compound; space group; functional; optical dielectric constant (real part, 633 nm); optical dielectric constant (imaginary part, 633 nm)
Ca4HgSn2; R-3m; DFT-r2SCAN; 0.77; 26
CaLaAl2Si2; P-3m1; DFT-r2SCAN; 5.7; 15
MoNi2Ir; Pnma; DFT-r2SCAN; 11; 46
Ti2Ni2Ir2ZnAl; P-4m2; DFT-r2SCAN; 6.3; 25
Y5Al3; I4/mcm; DFT-r2SCAN; -2.8; 17
MgV2Rh3; P4/mmm; DFT-r2SCAN; -3.3; 29
Mg2Au4Zn3; C2/m; DFT-r2SCAN; -22; 15
Zr2FeCo; P4/mmm; DFT-r2SCAN; 6.2; 23
BaSr2Ga2Al3; P63/mmc; DFT-r2SCAN; 1.1; 23
ScMgGaAl; Pmmm; DFT-r2SCAN; 2.5; 30
Pd2PtBi; P4/mmm; DFT-r2SCAN; 11; 46
MnIr3; I4/mmm; DFT-r2SCAN; -9.7; 40
CaYIn4O8; R3m; DFT-r2SCAN; 1.1; 1.4
Sc6PdCu5; Cmmm; DFT-r2SCAN; -3.9; 6.7
YSnSe; I4/mmm; r2SCAN+rVV10; 2.3; 5.1
YPt3Sb; I4mm; DFT-r2SCAN; 0.96; 21